compound, system, method, remark, result
surface reaction CH₃NCH₂* + O* ⟶ CH₃NCH* + OH* on the Mo(111) slab, -, optB88-vdW//rev-vdW-DF2, not checked against measurements, reaction energy (each species adsorbed separately) 0.57 eV
reaction Ru(EtCp)2* + H* → Ru(EtCp)* + EtCpH* on Ru(0001) precovered with 5.0 H per nm², "1.59 nm² cell, EtCpH: 1-ethylcyclopentadiene", optB88-vdW//rev-vdW-DF2, "the same calculation in rev-vdW-DF2 missed its lab check on clean surfaces' barriers; the search may have missed a lower arrangement of the layer; the clean surface's value is doubtful; only an estimate, as no saddle converged; the clean surface's cell may differ in width; it binds differently on the clean surface", "energy of the transition state less that on the clean surface, both relative to the gas 0.47 eV"
Sn_Ga-H complex near the a-Al₂O₃/a-InGaZnO₄ interface, 0.6 Å from interface 1 on the amorphous InGaZnO₄ side, HSE06 hybrid DFT, one site in one model, "net spin moment (charge state +1) 1 μB; largest Hirshfeld spin of one atom, on Sn (charge state +1) 0.46 μB"
"bare, unpassivated NiSi(010) (space group No. 62, Pnma setting, b shortest)", "surface Si atom (bonded to 4 Ni and Si, and to O of the adsorbate; 0.1 Å above the adsorbate-free surface's top heavy atom) beside reacted N2O (split into N2 (on Ni) and O (on Si)), coverage 0.89 × 10¹⁴ cm⁻²", r2SCAN ΔSCF on r2SCAN+rVV10 geometries, "its lab check passed, but had no case like this; the thin slab distorts; the surface is metastable, as it has a lower form; other products may be lower", "core-level Si 2p3/2 binding energy (from the Fermi level, calibrated to one measured line) 99.90 eV; core-level Si 2p3/2 binding-energy shift (relative to the substrate's own line) 0.33 eV; initial-state part of the Si 2p3/2 shift (relative to the substrate's own line) 0.15 eV; final-state (screening) part of the Si 2p3/2 shift (relative to the substrate's own line) 0.18 eV"
"surface reaction SiO(ads) → O(ads) + Si(ads) on Si-terminated t-WSi₂(112), t = tetragonal", -, harmonic transition-state theory on RPBE//rev-vdW-DF2, the surface itself rearranges, "log10 of the backward rate constant in s⁻¹ (300 °C, per site at unit coverages) 9.7"
polar Pca2₁ phase of ZrO₂ with 6.25 cat.% Yb and compensating vacancies on 1.56% of O sites, "unstressed, one Zr₃₀Yb₂O₆₃ SQS, uniform polarization inversion, SA-type oxygen displacement across the cation planes, Pbcm structure on the path", HSE06 on r2SCAN+rVV10 geometries, not checked against measurements, switching barrier 167.4 meV per formula unit
reaction Sc(MeCp)2* → Sc(cyclo[C(CH2)CHCHCHCH])(MeCp)* + H* on Sc/Si-terminated ScSi(010) (axes c < a < b), -, RPBE//rev-vdW-DF2, this method puts whole depositions too far uphill, reaction energy (each species adsorbed separately) 0.20 eV
"SiO₂(101) (α-cristobalite, 4.9 single silanols/nm²)", "band of the bend of OH bonded to Si (mixed with the motion of the slab's own bonds; Si-O stretch of OH bonded to Si; the higher in wavenumber of 2 such; 3 modes per cell) at the reacting site before the step O-H* + HfCl4 → O-HfCl3* + HCl, computational cell 1.6 nm² in area", r2SCAN+rVV10, such values missed their lab check in r2SCAN+rVV10, harmonic wavenumber of the band's lowest mode 957 cm-1; harmonic wavenumber of the band's highest mode 982 cm-1